{"compound": "CrTaTi", "space_group": "Imma", "method": "MACE-MPA-0 (machine-learned potential)", "E_form [eV atom⁻¹]": 0.0}
{"compound": "Ba₂Cs₂STe₂", "space_group": "C2/m", "method": "MACE-MPA-0+D3(BJ) (machine-learned potential)", "E_form [eV atom⁻¹]": -1.4}
{"compound": "FeMnReTa₄W", "space_group": "Pmm2", "method": "r2SCAN", "remark": "doubtful", "E_form [eV atom⁻¹]": -0.2}
{"compound": "ZrNbAl6", "space_group": "Amm2", "method": "PBEsol", "E_form [eV atom⁻¹]": -0.4}
{"compound": "AlGaHf₆P", "space_group": "P6̄", "method": "PBEsol", "E_form [eV atom⁻¹]": -0.6}
{"compound": "Cd2Zn4S3Se3", "space_group": "P3m1", "method": "r2SCAN", "E_form [eV atom⁻¹]": -0.8}
{"compound": "Co₆NiPt", "space_group": "P6̄m2", "method": "LDA", "E_form [eV atom⁻¹]": 0.0}
{"compound": "fluorite-type germanium dioxide", "lab value": "GeO2 (phase not stated): formation enthalpy = -580 kJ/mol (298 K)", "method": "HSE06+D3(BJ)", "remark": "doubtful: it includes the strain energy of another functional's geometry", "E_form [eV atom⁻¹]": -1.1}
{"compound": "ordered BaSe₀.₈Te₀.₂", "space_group": "I4/m", "method": "LDA", "E_form [eV atom⁻¹]": -2.1}
{"compound": "Ga₃La₂Pd", "space_group": "Fmmm", "method": "r2SCAN", "E_form [eV atom⁻¹]": -0.8}
{"compound": "AlSc7N8", "space_group": "R-3m", "method": "PBEsol", "E_form [eV atom⁻¹]": -2.0}
{"compound": "VW", "space_group": "Cmmm", "method": "MACE-MPA-0 (machine-learned potential)", "E_form [eV atom⁻¹]": -0.1}